[HSE06 ΔSCF on r²SCAN geometries] amorphous gallium zinc oxide with an atomic Ga:Zn ratio of 1:5, O atom (neighbours Ga at 1.87 Å (which has 4 O), Zn at 1.99 Å (4 O), Zn at 2.01 Å (3 O), Zn at 2.05 Å (5 O); 3.15 Å from the defect) at an O vacancy holding one H (charge +1; as H on metal; the missing O was bonded to 2 Ga and 1 Zn; nearest metals Ga at 1.7 Å, Zn at 2.0 Å, Ga at 2.9 Å, Zn at 3.1 Å and Ga at 3.4 Å) (remark: not checked against measurements; a learned potential made the glass; without the cell's charged background, about 0.2 eV higher per unit of positive charge): oxygen 1s core-level binding energy minus its mean value in the film without defects = 0.42 eV
[HSE06 ΔSCF on r²SCAN geometries] amorphous In-Zn oxide (In:Zn = 1:1), O atom (of a hydroxyl; neighbours In at 2.12 Å (which has 6 O), In at 2.18 Å (6 O); H at 1.007 Å; 1.01 Å from the defect) at interstitial H (charge -1; as a hydroxyl; nearest metals In at 2.5 Å, In at 2.7 Å, In at 2.8 Å, In at 2.8 Å and In at 3.1 Å) (remark: a learned potential made the glass; it may ionize in a larger cell; metals trap two of the electrons, and in HSE06 such forms are almost never as stable as charge +1; without the cell's charged background, about 0.2 eV higher per unit of positive charge): oxygen 1s core-level binding energy minus its mean value in the film without defects = 1.00 eV
[r²SCAN ΔSCF] TiN(111)/o-Hf0.5Zr0.5O2/TiN(111) capacitor, added O atom (bonded to 3 Ti at 2.20 to 2.27 Å and 2 Zr at 2.23 to 2.34 Å; 1.4 Å outside the electrode's outer plane that the polarization points towards) at interstitial O (1.4 Å outside the electrode's outer plane that the polarization points towards) in a stack (remark: atoms' shifts narrowly missed their lab check; one small model of the interface; the stack's own moments are left out; the shift's zero is unsure by a few tenths of an eV): O 1s core-level shift vs. the average line 3–5.5 Å from the metal in pristine orthorhombic Hf0.5Zr0.5O2 = -0.18 eV
[HSE06 ΔSCF on r²SCAN geometries] amorphous InGaZnO4, O atom (neighbours Ga at 1.81 Å (which has 4 O), Zn at 1.97 Å (5 O), In at 2.12 Å (4 O); 3.86 Å from the defect) at interstitial H (charge -1; as H on metal; nearest metals In at 1.8 Å, In at 2.2 Å, Zn at 2.4 Å, Ga at 3.1 Å and Ga at 3.3 Å) (remark: not checked against measurements; a learned potential made the glass; usually not the lowest form at this charge; includes a lasting rearrangement of the glass; without the cell's charged background, about 0.2 eV higher per unit of positive charge): oxygen 1s core-level binding energy minus its mean value in the film without defects = -0.15 eV
[r²SCAN ΔSCF on HSE06 geometries] a-Al2O3-coated a-In3GaZn2O8, O atom (bonded to 1 Zn at 1.95 Å and 3 In at 2.17 to 2.24 Å; 2.7 Å from the defect's centre; 5.6 Å into the amorphous In3GaZn2O8 from the interface) at an O vacancy with added N (charge -1; 6.8 Å into the amorphous In3GaZn2O8 from the interface) in a stack (remark: atoms' shifts narrowly missed their lab check; one small model of the interface; includes a wider rearrangement of the stack): O 1s core-level shift (CLS) referenced to the same atom in the defect-free cell = -0.43 eV
[r²SCAN ΔSCF] amorphous In-Ga-Zn-O (In:Ga:Zn = 1:3:6), O atom (neighbours Zn at 1.90 Å (which has 4 O), Zn at 1.97 Å (4 O), Zn at 2.00 Å (4 O), Zn at 2.09 Å (5 O); 3.06 Å from the defect) at an O vacancy with one H 4.0 Å away (charge -1; as H on metal; the missing O was bonded to 2 Ga and 2 Zn; the metals nearest to the vacant site are Ga at 1.3 Å, Zn at 1.8 Å, Zn at 2.0 Å, Zn at 3.1 Å and Ga at 3.6 Å) (remark: not checked against measurements; a learned potential made the glass; metals trap two of the electrons, and in HSE06 such forms are almost never as stable as charge +1; includes a lasting rearrangement of the glass; without the cell's charged background, about 0.2 eV higher per unit of positive charge): oxygen 1s core-level binding energy minus its mean value in the film without defects = -0.18 eV
[LAK ΔSCF on r²SCAN geometries] monoclinic HfO2(010) between W(110) electrodes, O atom (bonded to 4 Hf at 2.12 to 2.29 Å; 4.0 Å from the defect's centre; 4.1 Å into the monoclinic HfO2(010) from the electrode's outer plane) at N on O's site (1.5 Å outside the electrode's outer plane) in a stack (remark: atoms' shifts narrowly missed their lab check; one small model of the interface; atoms move off their sites): O 1s core-level shift (CLS) referenced to the same atom in the defect-free cell = -0.08 eV
[r²SCAN ΔSCF on HSE06 geometries] a-Al2O3-coated a-SiO2, O atom (bonded to 1 Si at 1.69 Å and 2 Al at 1.87 to 1.88 Å; 2.8 Å from the defect's centre; 0.1 Å into the amorphous SiO2 from the interface) at an O vacancy with added 2 H (charge +2; 1.8 Å into the amorphous Al2O3 from the interface) in a stack (remark: atoms' shifts narrowly missed their lab check; one small model of the interface; includes a wider rearrangement of the stack): O 1s core-level shift (CLS) referenced to the same atom in the defect-free cell = 1.69 eV